Formula, Symmetry, System, Theory, Remark, Result
gaseous SnHF⁻, -, "doublet, anion of: fluorohydridotin", ωB97X-D3(BJ), -, d(Sn–H) 1.806 Å; d(Sn–F) 2.039 Å; F–Sn–H valence angle 93 degrees
bare Cu(111), -, "(cyclopentadienyl)tris(dimethylamido)hafnium adsorbed on a full inhibitor layer of benzenethiol (bound by PhSH → C6H5S* + ½ H2; 5.4 per nm²), less one molecule per cell,, 1.48 nm² cell", optB88-vdW//r2SCAN+rVV10, not checked against measurements, energy change on adsorption of the intact molecule (negative if bound) -0.87 eV
monoclinic HfO2(010) between TiN(001) electrodes, -, Ti atom (bonded to 1 C at 2.03 Å and 5 N at 2.06 to 2.25 Å; bonded to the added C; in the electrode's outer plane) at C on O's site (2.2 Å into the monoclinic HfO2(010) from the electrode's outer plane) in a stack, r2SCAN ΔSCF, "atoms' shifts narrowly missed their lab check; one small model of the interface; the stack has a lower, rebuilt form; includes a wider rearrangement of the stack", change in the same atom's Ti 2p binding energy on introducing the defect 0.21 eV
CH3CH2CH2CH2* → CH3CH2CH2CH* + H* on the Al-terminated θ-CuAl2(001) surface, -, -, rev-vdW-DF2, this method missed its lab check, activation barrier relative to the adsorbed reactant 1.49 eV
gas-phase dissociation ZrCl(OEt) → ZrCl + OEt, -, -, PBE0-D3(BJ)//ωB97X-D3(BJ), not checked against measurements; a ground state's spin is unsure; a structure keeps a stray imaginary mode, "bond strength (BDE, 0 K) 5.01 eV"
"cleavage of the Al–O bond of Al(OH)2(H2O)–OSi(OH)3, a molecular model of aluminum silicate, by H2O2 in aqueous solution with retention of the O–O linkage", -, "extra explicit waters: 3, etchant: 1 M, path: new group binds to the metal first", r2SCAN-D4/SMD//B3LYP-D4, "this method missed its lab check; includes the metal's uptake of water; the metal may hold too few waters; forms with a further bridge, which can be much lower, were left out", "free energy of the pre-reaction complex with respect to the isolated reactants at 25 °C -21.3 kJ mol⁻¹; ΔG of TS1 for Al-O bond formation at 25 °C with respect to the separate reactants -7.6 kJ mol⁻¹; free energy of intermediate 1 (bond not yet cleaved, new ligand other than water bound to the metal) at 25 °C with respect to the separated reactants -9.4 kJ mol⁻¹; Gibbs energy ΔG of transition state 2 (transfer of hydrogen) relative to the infinitely separated reactants at 25 °C -1.5 kJ mol⁻¹; ΔG of the second intermediate vs. separated reactants (bond intact, new ligand other than H2O on the metal, 25 °C) -6.7 kJ mol⁻¹; ΔG‡ for H transfer via TS3 measured from the separated reactants at 25 °C 18.2 kJ mol⁻¹"
zinc-blende aluminum phosphide, -, "substitutional Be impurity at the Al site, -1 charge state, 1 × 10²⁰ defects per cm³, excluding phonon scattering by free carriers", HSE06 (partly with r2SCAN force constants) + T-matrix and Boltzmann transport, the same calculation in r2SCAN missed its lab check on dopants that give free carriers, average defect scattering rate of 1 THz phonons from mass contrast alone 0.015 ns⁻¹; average defect scattering rate of 1.5 THz phonons from mass contrast alone 0.078 ns⁻¹; average defect scattering rate of 2 THz phonons from mass contrast alone 0.27 ns⁻¹; average defect scattering rate of 3 THz phonons from mass contrast alone 1.8 ns⁻¹; average defect scattering rate of 4 THz phonons from mass contrast alone 9.1 ns⁻¹; average defect scattering rate of 6 THz phonons from mass contrast alone 43 ns⁻¹
Cl transfer to the surface (TiCl3* → TiCl2* + Cl*) on the Si-terminated C54-TiSi2(111) slab with a preadsorbed Si adlayer of 13.2 atoms nm⁻², -, surface cell area 1.36 nm², optB88-vdW//rev-vdW-DF2, the same calculation in rev-vdW-DF2 missed its lab check on clean surfaces' barriers; the search may have missed a lower arrangement of the layer; the clean surface's value is doubtful, "change in apparent activation energy relative to the clean surface, both measured from the gas phase 0.15 eV"
aqueous-phase oxidation of the Ge-H bond in the GeH(GeH3)2-H cluster model of Ge by the HO2⁻ anion, -, "6 extra explicit waters, c(etchant) = 1 mol/L, oxidation in one step", ωB97M-V/SMD//B3LYP-D4, this method missed its lab check, electronic complexation energy (reactant complex minus separated reactants) -26.0 kJ mol⁻¹; relative electronic energy of the product complex (separated reactants set to zero) -397.1 kJ mol⁻¹
interstitial Be in a-SiCN:H with 39 at.% H, -, "defect charge +2, EF at mid-gap, mean over cells (lowest-energy site in each)", r2SCAN+rVV10 on r2SCAN geometries, not checked against measurements; the glass is a bond-switching model; the glass settled further in some cells, E_sol vs. bulk Be 1.89 eV; E_sol (ref. free Be atom) -2.00 eV
rhodium silicide (RhSi), Pnma, Si self-interstitial, r2SCAN meta-GGA, this method missed its lab check on diffusion in compounds; a lower path may exist, "energy barrier for migration in the a direction, Em 1.42 eV; diffusion activation energy Q along the a axis, defect formation plus migration, stoichiometric composition at 300 °C 4.37 eV"
IGZO (InGaZnO4), P2/m, "vacancy on the In sublattice next to a vacancy on the O sublattice, ordered cation distribution, stable (not metastable) configuration for each charge state", HSEsol, not checked against measurements, "Ω_rel for q = -1 with EF at the valence-band maximum 2.3 Å³; trace of the relaxation volume tensor for q = -1, EF at the CBM -1.4 Å³; biaxial strain coefficient of the formation energy ((001) plane, tensile strain positive) in charge state -1, Fermi energy at the valence-band maximum 12 meV/%; strain sensitivity of the charged-state formation energy at the VBM, q = -1, uniaxial tensile stress along [100], signed per unit tensile strain 41 meV/%"
bare C54-TiSi2(001) vs. a-HfO2 (6.7 OH/nm²), -, "initial uptake of tetrakis(dimethylamido)hafnium after the inhibitor butanal (100 Pa; a layer with a one-molecule gap in each cell wherever it stays), p_precursor = 10 Pa", transition-state theory on rev-vdW-DF2//r2SCAN+rVV10 (no better than guessing on published processes), "this method missed its lab check on sticking probabilities; first steps on ideal surfaces, not a film's selectivity; one patch of a glass that a learned potential made; the slab has a lower form; this approach missed its lab check on selectivity; uptake on HfO2 is rough; uptake on TiSi2(001) is rough", log10(rate on TiSi2(001) / rate on HfO2) at 150 °C -15.6; log10(rate on TiSi2(001) / rate on HfO2) at 250 °C -14.7
clean Mo(110), -, "Mo atom (in ClMoO; bonded to O and Cl, and to 3 Mo of the surface) of reacted MoOCl4 (split into ClMoO (on Mo) and 3 × Cl (on Mo)), coverage = 0.89/nm2", r2SCAN+rVV10, other products may be lower, Mo-O bond distance 2.08 Å; Mo-Cl bond distance 2.38 Å; shortest bond length Mo-Mo (to the surface) 2.37 Å; longest bond length Mo-Mo (to the surface) 2.79 Å; vertical offset Δz from the highest non-H atom of the pre-adsorption surface 1.9 Å
hexagonal La2O3, P-3m1, "C on La's site, charge +3, spin 1, about C1 symmetry, nucleus: La with 7 O at 2.35 to 2.77 Å, 2.77 Å from the atom with the most spin", DD-PBE0 on HSE06 geometries, "a lower, rearranged state exists; not fully relaxed; the isotropic part lacks core polarization", isotropic part of the ¹³⁹La hyperfine tensor -9.99 MHz; ¹³⁹La dipolar hyperfine term A_dip (A∥ = A_iso + 2A_dip) 0.79 MHz
gaseous IO2, -, name: iodine dioxide, ωB97M-V//ωB97X-D3(BJ), not checked against measurements; spin-contaminated, ionisation energy (vertical) 10.04 eV; adiabatic ionization energy (AIE) 10.02 eV
α-alumina, -, substitutional Pd impurity at the Al site, r2SCAN meta-GGA, the spin is unsure, Pd local moment for q = -1 (PAW sphere) 1.33 Bohr magnetons; Pd local moment for q = -2 (PAW sphere) 0.78 Bohr magnetons
germanium (Ge), -, "substitutional Rh dopant, net charge -1 e", DFT (PBEsol), "rough, as its electronic state depends on the k-points; the host's gap nearly or wholly closes in this functional; the force constants are rough; sensitive to a small gap between the defect's levels", Rh–Ge bond-stretching stiffness for each of the 4 Ge atoms closest to Rh 9.5 eV/Å²
bare TiO2 rutile (110) surface, -, "surface Ti atom (bonded to 5 O, and to Cl of the adsorbate; 1.4 Å below the adsorbate-free surface's top heavy atom; one of 3 alike) beside the adsorbed product of the step HfCl4 → HfCl3* + Cl*, coverage = 0.87/nm2", r2SCAN+rVV10, the product may have lower forms, d_min(Ti–O) 1.86 Å; length of the longest titanium–oxygen bond 1.99 Å; titanium–chlorine bond distance to the adsorbate 2.60 Å
amorphous InGaZnO_x (In/Ga/Zn molar ratio 3/2/1), -, "In atom (bonded to 5 O; 3.53 Å from the defect) at an O vacancy (charge +2; the missing O was bonded to 2 In, 1 Ga and 1 Zn; nearest metals Zn at 2.5 Å, In at 2.8 Å, Ga at 2.8 Å, In at 3.3 Å and In at 3.5 Å)", r2SCAN meta-GGA, "not checked against measurements; a learned potential made the glass; includes a lasting rearrangement of the glass; without the cell's charged background, about 0.2 eV higher per unit of positive charge; with the core hole its sign may differ", "initial-state indium 1s core-electron binding energy minus its mean value in the film without defects -0.09 eV; ΔEB(In 1s, initial state) with respect to the same site in the defect-free cell -0.19 eV"
4H-SiC, P63mc, "interstitial C next to interstitial O, 4H polytype, charge +2, Cs symmetry, local vibrational mode: the 3rd highest of 6 found about its light atoms", r2SCAN meta-GGA, further local modes may be missing, ¹²C→¹³C isotope shift of the harmonic frequency for the defect's C atom -2.4 1/cm; isotopic shift in harmonic frequency when the defect's ¹⁶O is replaced by ¹⁸O -39.5 1/cm
Heusler MgNi2In, -, -, DFT (PBEsol), not checked against measurements, "resistivity–mean free path product, constant-λ approximation 7.48 ×10⁻¹⁶ Ω m²"
a 5-atom Au cluster on bare TiC(100), -, unreacted with the surface, RPBE, the same calculation in r2SCAN+rVV10 missed its lab check, energy of the heaped or upright form less the flat-lying form -1.03 eV
amorphous InGaZnO_x (In/Ga/Zn molar ratio 2/1/1), -, "O atom (bonded to 2 In and 1 Zn; 2.90 Å from the defect) at an O vacancy holding two H (charge 0; as two H on metals; the missing O was bonded to 2 Ga and 1 Zn; nearest metals Ga at 1.9 Å, Zn at 1.9 Å, Ga at 2.2 Å, Ga at 2.8 Å and In at 3.6 Å)", HSE06 on r2SCAN geometries, such values missed their lab check; a learned potential made the glass; includes a lasting rearrangement of the glass, electric quadrupole coupling constant C_Q of the O-17 nucleus 5.86 MHz
wurtzite ZnO with Li on 8.33% of the cation sites and compensating vacancies on 4.17% of the O sites, -, "fully relaxed Zn44Li4O46 supercell, one special quasi-random structure", r2SCAN+rVV10, -, Zn effective coordination number 3.9; mean Zn bond length 1.958 Å; Li effective coordination number 3.2; mean Li bond length 1.888 Å; O effective coordination number 4.0; mean O bond length 1.954 Å
Ti substituting for Si at the (114)[1-10] symmetric tilt grain boundary in C11b WSi2, -, "substituting for Si 3.1 Å from the boundary plane, one solute atom per 0.82 nm²", r2SCAN meta-GGA, not checked against measurements, "solute segregation energy, referenced to a substitutional site in bulk WSi2 (negative values favour segregation) -0.41 eV"
amorphous InGaZnO_x (In/Ga/Zn molar ratio 2/1/3), -, "O atom (bonded to 2 In and 1 Ga; 3.68 Å from the defect) at interstitial H (charge -1; as H on metal; nearest metals Zn at 1.6 Å, Zn at 1.9 Å, Zn at 2.8 Å, Zn at 3.0 Å and In at 3.1 Å)", LAK on r2SCAN geometries, such values missed their lab check; a learned potential made the glass; the structure isn't a minimum in HSE06; usually not the lowest form at this charge, electric quadrupole coupling constant C_Q of the O-17 nucleus 4.27 MHz
adsorbed cyclo-C(CH3)CH2CH2CH2CH on the (0001) surface of ruthenium, -, -, detailed balance with unit sticking on rev-vdW-DF2, this method missed its lab check on binding energies, log10 of the thermal desorption rate constant k_des in s⁻¹ at 200 °C 1.7; log10 of the thermal desorption rate constant k_des in s⁻¹ at 300 °C 4.6; log10 of the thermal desorption rate constant k_des in s⁻¹ at 400 °C 6.6
gas-phase reaction Sn(thd)2 → Sn(thd) + thd, -, "thd: 2,2,6,6-tetramethyl-3,5-heptanedionato", ωB97M(2)//PBE0-D3(BJ), not checked against measurements, enthalpy of bond dissociation at 298 K 377.9 kJ mol⁻¹
monoclinic HfO2(-111) hydroxylated to 2.3 bridged and 2.3 terminal OH groups/nm², -, "surface Hf atom (bonded to 6 O, and to O of the adsorbate; 1.8 Å below the adsorbate-free surface's top heavy atom; one of 2 alike) beside reacted CF3COOH (split into C2F3O2 (on Hf) and H (on O)), coverage = 0.76/nm2", r2SCAN on r2SCAN+rVV10 geometries, other products may be lower, "Hf Bader charge (ground state) 2.67 e; final-state partial charge on Hf from Bader analysis, including the charge of the core hole 2.81 e"
H-terminated Si(111) with one H per top-layer Si atom, -, 1.15 nm² surface cell, HSE06//r2SCAN+rVV10, -, "valence band edge of the top half of the slab, referenced to the vacuum level -5.15 eV; LUMO energy of the top half of the slab with respect to the vacuum level -3.44 eV"
the reaction (CH3)3CNH2* → (CH3)3CNH* + H* on W(110), -, -, non-spin-polarized r2SCAN+rVV10//rev-vdW-DF2 in VASP, the same calculation in rev-vdW-DF2 missed its lab check; these minima needn't be the lowest, "Ea (forward, from the last local minimum before the TS) 0.738 eV; reverse activation energy relative to the adjacent product-side local minimum 1.755 eV"